{"formula": "Rh4Bi3PS4", "sg": "R3", "xc": "r²SCAN", "mh* (harmonic average over directions) [mₑ]": 0.422, "median optical transition energy E_med [eV]": 2.288, "ΔH_mix relative to RhBiS (P213) and RhPS (P213) [meV atom⁻¹]": 69.97}
{"formula": "In5GaSe3S3", "sg": "Cm", "case": "sheet, 2 layers", "xc": "rVV10", "remark": "doubtful", "mh* (harmonic average over directions) [mₑ]": 2.119}
{"formula": "Ag2GeS3", "sg": "Cc", "xc": "r²SCAN", "mh* (harmonic average over directions) [mₑ]": 0.513}
{"formula": "Zn6Hg2S6TeSe", "sg": "Imm2", "xc": "r²SCAN", "mh* (harmonic average over directions) [mₑ]": 0.294, "ΔH_mix relative to Zn3HgS3Se (Amm2) and Zn3HgS3Te (Amm2) [meV atom⁻¹]": 1.986}
{"formula": "SrPtO3", "sg": "R-3", "xc": "PBEsol", "mh* (harmonic average over directions) [mₑ]": 4.501, "G_Hill [GPa]": 35.96, "Hill-averaged Young's modulus [GPa]": 98.96, "elastic stiffness constant C11 [GPa]": 191.5, "elastic stiffness constant C12 [GPa]": 144.0}
{"formula": "In3GaSe2S2", "sg": "Pm", "xc": "r2SCAN+D3(BJ)", "mh* (harmonic average over directions) [mₑ]": 0.306}
{"formula": "TlInF3", "sg": "C2/m", "xc": "r²SCAN", "mh* (harmonic average over directions) [mₑ]": 1.744}
{"formula": "Ba8N4BrClI2", "sg": "P2/m", "xc": "HSE06", "remark": "doubtful", "mh* (harmonic average over directions) [mₑ]": 1.619}
{"formula": "Mg2HfGeO6", "sg": "R3", "xc": "AM05", "remark": "doubtful", "mh* (harmonic average over directions) [mₑ]": 1.652}
{"formula": "Cu2C2N2SeS", "sg": "Pm", "xc": "r2SCAN+SOC", "mh* (harmonic average over directions) [mₑ]": 0.662}
{"formula": "Pb4SSe3", "sg": "P21/m", "xc": "r2SCAN+rVV10", "remark": "doubtful", "mh* (harmonic average over directions) [mₑ]": 0.129}
{"formula": "Ni2V2O7", "sg": "C2/m", "xc": "PBEsol", "remark": "doubtful", "mh* (harmonic average over directions) [mₑ]": 0.966}
{"formula": "Cs2PoAt6", "sg": "Fm-3m", "xc": "r2SCAN+D3(BJ)", "remark": "doubtful", "mh* (harmonic average over directions) [mₑ]": 0.761}
{"formula": "YSc3Al4O12", "sg": "Pm", "xc": "r²SCAN", "mh* (harmonic average over directions) [mₑ]": 1.117, "G_Hill [GPa]": 127.8, "Hill-averaged Young's modulus [GPa]": 322.2, "ΔH_mix relative to ScAlO3 (Pnma) and YAlO3 (Pnma) [meV atom⁻¹]": 13.20, "Hill-averaged Poisson ratio": 0.260, "aggregate compressional wave velocity VP [km/s]": 9.297}
{"formula": "NaPbIrH6", "sg": "F-43m", "xc": "HISS", "remark": "doubtful", "mh* (harmonic average over directions) [mₑ]": 1.021}
{"formula": "In3GaSe3S", "sg": "Pmc21", "xc": "r2SCAN+D3(BJ)", "mh* (harmonic average over directions) [mₑ]": 0.279}
{"formula": "SnHg3Se4", "sg": "Pmn21", "xc": "PBEsol", "remark": "doubtful", "mh* (harmonic average over directions) [mₑ]": 0.673}
{"formula": "Hf2Zr2S7Se", "sg": "Cm", "xc": "LDA", "mh* (harmonic average over directions) [mₑ]": 0.443}
{"formula": "BaAu2SiSe4", "sg": "I222", "xc": "r2SCAN-L", "mh* (harmonic average over directions) [mₑ]": 0.543}
{"formula": "BeMg2TeSeS", "sg": "Cm", "xc": "AM05", "remark": "doubtful", "mh* (harmonic average over directions) [mₑ]": 0.545}
{"formula": "CoSeBr", "sg": "C2/m", "case": "free-standing 2D crystal, 1 layer", "xc": "r2SCAN+rVV10", "mh* (harmonic average over directions) [mₑ]": 1.238}
{"formula": "Mg4As7P", "sg": "P1", "xc": "HSE06", "remark": "doubtful", "mh* (harmonic average over directions) [mₑ]": 0.839}
{"formula": "ZnAl4As4Se", "sg": "R3m", "xc": "LDA", "mh* (harmonic average over directions) [mₑ]": 0.272}
{"formula": "Cd3Zn2SSe4", "sg": "R3m", "xc": "r²SCAN", "mh* (harmonic average over directions) [mₑ]": 0.341}
{"formula": "CuI", "sg": "P-3m1", "case": "sheet, 2 layers", "xc": "v2-sregTM", "mh* (harmonic average over directions) [mₑ]": 0.586}
{"formula": "BeCd3SeTe3", "sg": "Cm", "xc": "r²SCAN", "mh* (harmonic average over directions) [mₑ]": 0.312, "G_Hill [GPa]": 16.93, "Hill-averaged Young's modulus [GPa]": 45.13, "Hill-averaged Poisson ratio": 0.333, "aggregate compressional wave velocity VP [km/s]": 3.486, "transverse elastic wave velocity in the polycrystal [km/s]": 1.745}
{"formula": "ZnPS3", "sg": "P-1", "xc": "LDA", "mh* (harmonic average over directions) [mₑ]": 1.058}
{"formula": "Rb4NaAgLi2Te4", "sg": "I-42m", "xc": "PBEsol", "remark": "doubtful", "mh* (harmonic average over directions) [mₑ]": 0.770}
{"formula": "Ba5SrSO5", "sg": "Cm", "xc": "HSE06", "remark": "doubtful", "mh* (harmonic average over directions) [mₑ]": 1.225}
{"formula": "K2HfHF5", "sg": "Amm2", "xc": "r²SCAN", "remark": "doubtful", "mh* (harmonic average over directions) [mₑ]": 7.952}
{"formula": "ScHfTaO6", "sg": "P42nm", "xc": "PBEsol", "mh* (harmonic average over directions) [mₑ]": 2.101, "G_Hill [GPa]": 99.76, "Hill-averaged Young's modulus [GPa]": 258.9, "elastic stiffness constant C11 [GPa]": 268.7, "elastic stiffness constant C12 [GPa]": 188.4}
{"formula": "CaPbBi2As2O12", "sg": "C2", "xc": "PBEsol", "mh* (harmonic average over directions) [mₑ]": 0.865, "ΔH_mix relative to CaBiAsO6 (P312) and PbBiAsO6 (P312) [meV atom⁻¹]": 5.119}